Relaxed structures from a DFT study of an O vacancy near the interface of amorphous Al2O3 on SnO(001)

They can include metastable forms and reference structures, such as a clean host or a free molecule. Learned potentials proposed many of the starting structures, and made any amorphous part.

A periodic cell (Al50O122Sn48, charge -1, net moment 1 μB), relaxed in HSE06+D3(BJ):
220
Lattice="10.7281 0 0 0 10.7281 0 0 0 28.4067" pbc="T T T"
Sn 9.912 4.734 1.727
Sn 7.105 1.979 1.759
Sn 1.779 2.06 1.789
Sn 4.509 4.66 1.777
Sn 7.086 7.379 1.757
Sn 9.66 10.103 1.758
Sn 1.752 7.479 1.908
Sn 4.266 10.034 1.931
O 0.314 0.75 2.837
O 8.565 3.358 2.808
O 8.541 6.048 2.846
O 5.658 0.609 2.887
O 5.854 5.979 2.942
O 3.158 6.077 2.855
O 5.637 8.662 2.913
O 0.275 8.797 2.907
O 2.983 0.706 3.043
O 8.333 0.69 3.024
O 5.879 3.288 2.977
O 0.515 3.438 2.968
O 3.204 3.382 3.003
O 0.504 6.131 2.952
O 8.325 8.726 2.969
O 2.957 8.739 3.166
Sn 7.228 4.673 4.041
Sn 4.457 2.014 4.131
Sn 9.801 2.06 4.054
Sn 1.819 4.73 4.104
Sn 4.437 7.317 4.127
Sn 9.752 7.392 4.08
Sn 7.016 10.049 4.095
Sn 1.578 10.14 4.146
Sn 7.151 1.849 6.507
Sn 1.837 1.95 6.532
Sn 4.617 4.602 6.543
Sn 7.133 7.246 6.546
Sn 1.748 7.316 6.527
Sn 4.334 9.951 6.526
Sn 9.725 9.985 6.526
Sn 9.898 4.53 6.594
O 0.348 0.636 7.581
O 5.71 0.558 7.577
O 3.2 5.973 7.574
O 5.683 8.597 7.618
O 0.322 8.669 7.647
O 8.365 0.525 7.74
O 3.038 0.599 7.734
O 6.046 3.229 7.725
O 0.698 3.307 7.736
O 3.356 3.284 7.681
O 8.535 5.906 7.659
O 0.508 5.979 7.711
O 3.002 8.648 7.75
O 8.376 8.575 7.724
O 5.878 5.909 7.781
Sn 9.778 2.03 8.73
Sn 4.512 1.888 8.829
Sn 1.943 4.653 8.818
Sn 4.431 7.287 8.817
Sn 9.828 7.283 8.821
Sn 7.027 9.918 8.817
Sn 1.645 10.018 8.813
Sn 7.249 4.6 8.879
Sn 1.877 1.808 11.177
Sn 10.063 4.407 11.195
Sn 4.729 4.473 11.225
Sn 7.177 7.143 11.243
Sn 1.934 7.199 11.211
Sn 9.803 9.922 11.186
Sn 7.248 1.746 11.253
Sn 4.421 9.849 11.256
O 0.414 0.509 12.247
O 8.719 3.084 12.325
O 3.375 3.155 12.308
O 3.35 5.84 12.286
O 8.721 5.759 12.303
O 0.358 8.544 12.341
O 5.779 0.431 12.365
O 3.086 0.492 12.448
O 0.68 3.158 12.438
O 0.673 5.863 12.398
O 5.768 8.489 12.353
O 8.456 0.377 12.485
O 6.037 3.108 12.467
O 6.034 5.792 12.482
O 8.424 8.384 12.529
O 3.073 8.518 12.529
Sn 9.921 7.128 13.299
Sn 9.957 1.8 13.55
Sn 2.063 4.465 13.464
Sn 4.551 1.8 13.557
Sn 7.382 4.429 13.554
Sn 4.541 7.149 13.59
Sn 7.092 9.81 13.566
Sn 1.731 9.906 13.557
O 10.494 4.541 15.626
Al 10.401 6.509 15.845
O 1.503 6.253 16.059
O 3.075 8.792 16.439
Al 1.375 4.528 16.515
O 0.092 8.19 16.657
O 8.951 6.045 16.91
Al 1.862 7.713 16.943
O 2.573 3.459 17.022
Al 9.549 4.376 17.103
O 8.88 0.039 17.324
O 0.552 1.589 17.343
O 8.645 2.972 17.607
Al 9.866 9.283 17.637
Al 3.861 9.773 17.594
O 5.812 4.026 17.689
Al 2.176 1.99 17.816
O 3.377 0.688 17.908
Al 9.689 1.51 17.903
O 8.308 8.531 17.968
O 5.651 9.399 17.985
O 0.295 4.704 18.057
Al 7.332 10.205 18.19
Al 6.967 2.973 18.392
Al 8.364 6.837 18.368
O 4.377 6.677 18.501
O 1.729 7.104 18.649
O 6.71 1.229 18.713
O 6.765 6.626 18.911
Al 5.735 5.139 19.025
Al 5.542 7.894 18.975
O 3.063 9.308 19.119
O 10.702 9.422 19.209
Al 0.499 5.915 19.36
O 9.579 1.22 19.622
O 9.46 6.19 19.583
O 2.204 1.941 19.682
Al 3.231 6.162 19.695
Al 3.012 0.273 19.818
O 7.073 4.074 19.819
Al 1.577 8.573 19.925
O 7.672 10.105 19.973
O 1.888 5.016 20.193
O 4.556 5.137 20.429
Al 6.417 0.77 20.472
Al 9.534 10.076 20.451
O 4.555 0.584 20.653
O 5.679 8.385 20.702
Al 2.091 3.307 20.801
O 0.542 7.276 20.774
O 2.989 7.35 21.037
Al 9.98 2.009 21.091
O 1.881 9.99 21.082
O 8.931 8.463 21.307
O 6.238 2.283 21.43
Al 9.408 6.679 21.354
Al 7.221 8.999 21.527
O 0.563 3.059 21.581
Al 7.237 3.873 21.579
O 10.06 0.387 21.841
O 8.841 3.14 21.82
O 3.552 3.163 21.798
O 7.863 5.798 21.897
Al 4.454 7.915 21.907
Al 4.613 1.79 21.965
Al 1.478 6.423 22.067
O 6.841 10.669 22.099
Al 4.33 4.836 22.215
O 10.572 5.583 22.334
O 4.98 6.482 22.718
Al 2.086 9.466 22.735
Al 10.101 3.902 22.905
O 2.622 5.282 22.892
O 6 4.312 23
O 3.846 9.205 22.958
Al 6.718 6.34 23.128
O 6.889 8.228 23.084
O 1.484 7.834 23.224
O 4.374 1.067 23.548
Al 7.359 0.598 23.61
Al 10.49 0.556 23.561
O 1.355 10.595 23.831
O 10.486 2.286 23.898
O 7.274 2.256 24.111
O 8.919 10.666 24.104
O 9.107 4.385 24.32
Al 4.646 9.963 24.357
O 3.981 3.656 24.637
Al 2.648 4.815 24.62
Al 5.845 3.335 24.663
O 7.128 6.616 24.828
O 6.392 10.382 24.813
Al 1.441 7.431 24.931
Al 6.91 8.423 24.886
Al 3.719 1.809 25.087
O 1.062 4.287 25.174
O 5.118 8.391 25.243
Al 8.374 2.975 25.399
O 2.879 6.421 25.405
O 10.66 6.703 25.435
Al 0.477 2.536 25.536
O 3.589 10.607 25.63
O 2.074 1.818 25.677
Al 10.072 5.013 25.677
O 1.433 8.891 25.806
Al 1.672 10.707 25.8
O 10.668 0.557 25.91
O 5.28 2.024 25.873
O 6.97 4.012 25.875
Al 9.065 10.575 25.887
O 8.451 8.838 25.995
Al 7.048 5.695 26.327
Al 4.304 7.202 26.299
Al 6.297 0.726 26.417
O 8.002 1.159 26.404
O 9.842 3.301 26.417
Al 9.579 7.532 26.641
O 8.759 5.956 26.823
O 5.531 6.206 26.963
O 3.41 8.231 27.438
Al 3.86 9.989 27.415
Al 1.581 8.674 27.609
O 5.502 10.495 27.574
O 2.104 10.397 27.67
O 10.657 8.138 27.844

A periodic cell (Al100O245Sn96, charge +2), relaxed in HSE06+D3(BJ):
441
Lattice="10.7281 10.7281 0 -10.7281 10.7281 0 0 0 28.4067" pbc="T T T"
Sn 7.16 7.368 1.646
Sn -3.62 12.666 1.637
Sn -0.762 15.433 1.606
Sn 1.764 1.998 1.735
Sn 4.534 4.613 1.663
Sn -0.771 4.703 1.691
Sn -3.559 7.346 1.682
Sn -1.001 10.068 1.661
Sn 9.724 10.081 1.693
Sn 1.781 12.723 1.71
Sn 7.107 12.665 1.72
Sn 4.554 15.333 1.699
Sn 1.835 7.415 1.858
Sn -6.419 9.963 1.87
Sn 4.323 9.981 1.879
Sn 1.848 18.163 1.856
O -2.161 14.069 2.663
O -2.165 3.342 2.772
O -4.797 5.933 2.848
O 5.926 5.941 2.802
O -2.114 6.03 2.84
O 3.242 6.001 2.833
O 0.361 8.772 2.842
O -5.058 11.292 2.842
O 0.327 11.438 2.817
O 3.244 16.735 2.841
O -2.105 16.755 2.759
O 0.326 0.715 2.858
O 3.207 3.317 2.919
O 0.581 6.093 2.946
O -4.994 8.616 2.876
O 5.734 8.617 2.863
O -2.311 8.716 2.914
O 8.423 8.701 2.913
O 5.674 11.296 2.902
O -2.39 11.409 2.926
O -4.848 13.971 2.894
O 0.511 14.131 2.91
O 3.199 14.056 2.927
O 0.585 16.825 2.894
O 0.364 19.5 2.861
O 0.511 3.396 2.969
O -7.736 11.377 3.001
O 2.986 11.381 2.997
O 8.35 11.399 2.989
O 5.876 13.977 2.967
O -7.685 8.663 3.189
O 3.04 8.663 3.169
Sn -0.945 12.772 3.944
Sn -3.459 15.362 3.896
Sn -0.934 2.032 4.013
Sn -3.471 4.64 3.975
Sn 1.885 4.673 4.04
Sn 4.535 7.256 4.039
Sn -0.899 7.39 4.004
Sn -3.658 10.023 3.994
Sn 7.075 9.999 4.04
Sn -6.256 12.698 4.018
Sn 1.865 15.408 3.999
Sn -0.904 18.091 3.959
Sn -6.191 7.255 4.064
Sn -9.097 10.089 4.098
Sn 1.626 10.088 4.072
Sn 4.448 12.7 4.07
Sn -3.704 12.525 6.387
Sn -0.683 15.453 6.374
Sn 1.813 1.909 6.527
Sn -0.789 4.62 6.533
Sn 4.592 4.605 6.526
Sn -3.536 7.311 6.521
Sn 1.823 7.272 6.507
Sn 7.153 7.253 6.516
Sn -6.359 9.903 6.526
Sn 9.786 9.935 6.518
Sn -0.916 9.979 6.521
Sn 4.421 9.963 6.509
Sn 1.747 12.629 6.532
Sn 7.129 12.617 6.54
Sn 4.533 15.328 6.527
Sn 1.883 18.072 6.515
O -4.993 11.284 7.537
O 0.389 0.577 7.607
O -2.168 3.252 7.628
O 3.24 5.938 7.627
O -2.129 5.998 7.649
O 0.421 8.62 7.611
O 5.776 8.602 7.608
O -2.123 16.4 7.638
O 0.579 16.678 7.571
O 0.567 3.259 7.715
O -4.808 5.93 7.656
O 0.565 5.944 7.725
O 8.464 8.477 7.722
O -4.951 8.618 7.661
O 3.106 8.61 7.706
O -2.258 8.749 7.723
O 8.427 11.239 7.706
O -7.66 11.292 7.733
O 3.06 11.29 7.678
O 5.742 11.278 7.679
O -2.299 11.573 7.699
O -7.4 13.978 7.654
O -4.59 13.974 7.692
O 0.198 13.984 7.685
O 3.045 13.981 7.653
O 5.813 13.971 7.722
O 3.236 16.671 7.683
O 0.418 19.345 7.652
O 5.909 5.942 7.799
O -7.622 8.616 7.797
O 0.406 11.277 7.75
Sn -0.881 1.897 8.782
Sn -3.496 4.599 8.787
Sn 1.913 4.6 8.808
Sn -6.191 7.258 8.84
Sn -0.836 7.297 8.812
Sn 4.476 7.302 8.823
Sn 1.778 9.912 8.829
Sn 7.089 9.917 8.812
Sn -9.014 9.964 8.839
Sn -3.638 9.995 8.805
Sn -6.235 12.599 8.813
Sn 4.435 12.619 8.815
Sn 1.85 15.357 8.799
Sn -0.851 17.958 8.79
Sn -0.811 12.539 8.909
Sn -3.567 15.395 8.907
Sn -0.752 4.456 11.242
Sn -3.554 7.24 11.312
Sn 1.927 7.217 11.29
Sn 9.759 9.909 11.29
Sn -8.906 12.532 11.274
Sn 1.791 12.538 11.314
Sn 7.145 12.555 11.324
Sn -6.046 15.246 11.348
Sn -0.756 15.171 11.307
Sn 4.646 15.254 11.286
Sn 1.931 17.949 11.316
Sn 7.17 7.21 11.355
Sn -6.324 9.901 11.402
Sn -0.983 9.927 11.352
Sn 4.409 9.897 11.363
Sn -3.58 12.56 11.407
O 0.345 0.506 12.341
O -2.045 5.852 12.334
O -7.44 13.888 12.317
O 3.259 13.884 12.307
O -2.116 3.157 12.361
O 0.578 3.163 12.45
O 0.635 5.856 12.413
O 3.326 5.86 12.376
O 0.397 8.526 12.37
O 5.801 8.559 12.438
O 0.343 11.233 12.411
O -2.052 16.571 12.386
O 0.641 16.589 12.439
O 3.321 16.593 12.388
O 0.397 19.251 12.371
O -4.721 5.863 12.463
O -4.928 8.565 12.453
O -7.709 11.234 12.538
O -5.023 11.237 12.527
O 3.024 11.233 12.511
O 5.719 11.24 12.474
O 8.385 11.177 12.472
O -2.113 13.882 12.457
O 0.576 13.883 12.524
O 5.922 13.922 12.53
O -4.721 16.591 12.544
O -7.63 8.545 12.608
O -2.242 8.497 12.591
O 3.1 8.543 12.572
O 8.477 8.482 12.576
O -2.347 11.175 12.553
O -4.799 13.928 12.625
Sn -0.802 7.149 13.37
Sn -0.801 17.889 13.385
Sn 1.978 4.471 13.521
Sn 1.994 15.204 13.549
Sn -0.852 1.849 13.602
Sn -3.419 4.512 13.606
Sn 7.083 9.9 13.648
Sn 4.464 12.603 13.644
Sn -6.186 7.179 13.688
Sn 4.523 7.196 13.691
Sn -9.032 9.914 13.667
Sn -3.655 9.881 13.693
Sn 1.718 9.901 13.665
Sn -6.284 12.598 13.694
Sn -0.845 12.58 13.691
Sn -3.412 15.242 13.696
O -0.237 4.558 15.646
O -0.233 15.289 15.649
Al -0.318 6.516 15.911
Al -0.314 17.249 15.921
O 1.515 6.255 16.073
O 1.518 16.986 16.081
O -7.646 8.803 16.412
O 3.079 8.8 16.417
Al 1.362 4.538 16.577
Al 1.367 15.269 16.582
O 0.1 8.197 16.663
O 0.104 18.929 16.671
O -1.785 6.054 16.925
O -1.782 16.784 16.93
O 2.577 3.46 17.001
Al 1.88 7.719 16.967
O 2.579 14.19 17.012
Al 1.885 18.452 16.972
Al -1.194 4.383 17.128
Al -1.191 15.112 17.131
O 0.543 1.618 17.313
O -1.847 10.767 17.312
O 8.879 10.768 17.313
O 0.545 12.347 17.314
O -2.095 2.971 17.593
Al -6.868 9.783 17.59
Al 3.859 9.78 17.593
O -2.093 13.7 17.593
Al -0.865 9.285 17.651
O -4.913 14.762 17.676
O 5.813 14.761 17.678
Al -0.865 20.016 17.653
Al -8.557 12.723 17.811
Al 2.172 12.723 17.816
Al -1.043 1.515 17.896
O -7.355 11.425 17.884
O 3.371 11.423 17.888
Al -1.042 12.242 17.896
O -2.424 8.535 17.968
O 8.305 8.536 17.969
O -5.082 9.403 17.978
O 5.646 9.402 17.978
O 0.284 4.717 18.076
O 0.285 15.446 18.08
Al -3.4 10.212 18.194
Al 7.327 10.212 18.195
Al -2.376 6.846 18.39
Al -3.768 13.703 18.392
Al 6.959 13.701 18.392
Al -2.375 17.576 18.394
O -6.374 6.697 18.491
O 4.357 6.693 18.492
O 1.717 7.109 18.657
O -4.023 11.959 18.706
O 6.703 11.958 18.707
O 1.718 17.838 18.661
O -3.98 6.63 18.907
O -3.979 17.36 18.909
Al -4.995 5.138 19.024
Al -5.198 7.9 18.977
Al 5.529 7.9 18.978
Al -4.996 15.867 19.023
O -7.692 9.321 19.098
O 3.042 9.318 19.104
O -0.031 9.429 19.215
O -0.032 20.159 19.219
Al 0.491 5.929 19.389
Al 0.491 16.658 19.393
O -1.154 1.234 19.611
O -1.278 6.196 19.594
O -1.151 11.961 19.611
O -1.277 16.924 19.598
Al 3.229 6.168 19.701
O -8.53 12.677 19.67
O 2.197 12.676 19.674
Al 3.229 16.898 19.702
O -3.658 4.079 19.814
Al -7.725 11.008 19.818
Al 3.003 11.007 19.82
O -3.658 14.808 19.813
Al 1.573 8.58 19.936
Al 1.572 19.311 19.937
O -3.059 10.114 19.974
O 7.667 10.114 19.975
O 1.886 5.022 20.195
O 1.887 15.752 20.199
O 4.558 5.149 20.428
O 4.558 15.879 20.427
Al -1.202 10.08 20.456
Al 9.524 10.08 20.457
Al -4.315 11.504 20.471
Al 6.413 11.505 20.473
O -6.178 11.321 20.645
O 4.55 11.321 20.648
O -5.055 8.394 20.702
O 5.672 8.393 20.703
Al 2.085 3.311 20.802
O 0.535 7.285 20.782
Al 2.085 14.04 20.804
O 0.535 18.015 20.785
O 2.983 7.363 21.035
O 2.983 18.093 21.036
Al -0.758 2.025 21.08
O -8.845 10.004 21.083
O 1.881 10.002 21.083
Al -0.757 12.753 21.08
O -1.804 8.472 21.312
O -1.805 19.201 21.314
Al -1.33 6.688 21.368
O -4.491 13.019 21.426
O 6.237 13.019 21.428
Al -1.33 17.417 21.371
Al -3.515 9.006 21.531
Al 7.212 9.007 21.532
O 0.557 3.065 21.579
Al -3.495 3.884 21.578
O 0.557 13.793 21.582
Al -3.495 14.612 21.578
O -1.894 3.151 21.824
O -0.679 11.131 21.832
O 10.049 11.131 21.832
O -7.18 13.899 21.795
O -1.893 13.879 21.823
O 3.549 13.9 21.796
O -2.874 5.806 21.902
Al -6.278 7.922 21.908
Al 4.448 7.92 21.909
O -2.873 16.535 21.904
Al -6.116 12.528 21.957
Al 4.611 12.529 21.959
Al 1.474 6.431 22.074
O -3.893 10.677 22.103
O 6.834 10.678 22.104
Al 1.475 17.16 22.075
Al 4.327 4.843 22.217
Al 4.328 15.572 22.216
O -0.16 5.592 22.341
O -0.16 16.321 22.342
O -5.754 6.49 22.724
O 4.973 6.489 22.725
Al -8.644 9.48 22.736
Al 2.084 9.479 22.736
Al -0.633 3.911 22.908
O 2.617 5.291 22.896
Al -0.633 14.639 22.908
O 2.618 16.019 22.896
O -6.884 9.213 22.956
O 3.843 9.212 22.957
O -4.731 15.047 23.003
O 5.997 15.048 23.004
Al -4.016 6.348 23.134
O -3.845 8.239 23.091
O 6.881 8.239 23.092
Al -4.017 17.077 23.134
O 1.482 7.847 23.225
O 1.483 18.576 23.226
Al -0.244 0.577 23.542
Al -0.245 11.304 23.543
O -6.348 11.807 23.544
O 4.378 11.806 23.545
Al -3.365 11.341 23.607
Al 7.363 11.342 23.608
O -9.384 10.611 23.83
O 1.344 10.611 23.83
O -0.246 2.3 23.907
O -0.248 13.027 23.908
O -1.805 10.684 24.11
O 8.924 10.686 24.11
O -3.451 12.995 24.125
O 7.277 12.996 24.126
O -1.619 4.402 24.331
Al -6.07 9.981 24.333
Al 4.657 9.981 24.335
O -1.618 15.13 24.331
Al 2.646 4.823 24.621
O -6.746 14.397 24.638
O 3.982 14.397 24.639
Al 2.646 15.552 24.62
Al -4.881 14.076 24.665
Al 5.847 14.077 24.666
O -3.603 6.629 24.838
O -4.33 10.396 24.818
O 6.398 10.396 24.818
O -3.604 17.358 24.838
Al 1.445 7.439 24.926
Al -3.811 8.437 24.891
Al 6.917 8.438 24.892
Al 1.445 18.168 24.927
Al -7.01 12.559 25.073
Al 3.718 12.56 25.075
O 1.064 4.298 25.192
O 1.064 15.025 25.191
O -5.605 8.414 25.26
O 5.123 8.414 25.262
Al -2.352 2.998 25.404
O 2.885 6.432 25.406
Al -2.352 13.725 25.402
O 2.884 17.16 25.405
Al 0.474 2.546 25.545
O -0.057 6.716 25.457
Al 0.475 13.273 25.545
O -0.057 17.443 25.459
O -7.147 10.609 25.602
O 3.582 10.609 25.606
Al -0.645 5.023 25.683
O -8.651 12.557 25.676
O 2.077 12.556 25.678
Al -0.645 15.751 25.683
O 1.42 8.908 25.796
Al -9.067 10.729 25.774
Al 1.663 10.728 25.776
O 1.414 19.638 25.797
O -0.059 0.58 25.944
O -3.762 4.027 25.888
Al -1.661 10.595 25.889
Al 9.067 10.597 25.889
O -0.059 11.305 25.944
O -5.454 12.762 25.875
O 5.274 12.762 25.876
O -3.761 14.754 25.887
O -2.262 8.854 26.015
O 8.466 8.855 26.015
Al -3.673 5.71 26.334
Al -6.414 7.202 26.289
Al 4.314 7.202 26.292
Al -3.673 16.438 26.333
O -0.887 3.317 26.432
Al -4.434 11.465 26.413
Al 6.295 11.465 26.412
O -2.73 11.893 26.43
O 7.998 11.894 26.431
O -0.887 14.044 26.432
Al -1.134 7.547 26.654
Al -1.134 18.276 26.656
O -1.965 5.976 26.848
O -1.966 16.704 26.849
O -5.184 6.23 26.998
O 5.544 6.229 26.999
Al -6.866 9.985 27.333
Al 3.864 9.987 27.338
O -7.322 8.234 27.423
O 3.409 8.233 27.43
Al 1.591 8.689 27.572
O -5.247 10.526 27.59
O 5.484 10.525 27.59
Al 1.588 19.421 27.574
O -8.604 10.404 27.674
O 2.123 10.402 27.677
O -0.044 8.134 27.881
O -0.046 18.861 27.885
